Compound & Symmetry & System & Theory & Typical W–W NN distance [Å] & Typical nearest-neighbor distance from W to Ta [Å] & Typical Ta–Ta NN distance [Å] \\
\hline
tantalum & No. 229 & randomly placed W atoms on Ta sites, 12.0 per 100 lattice sites & DFT-PBEsol & 3.02 & 2.77 & 2.81 \\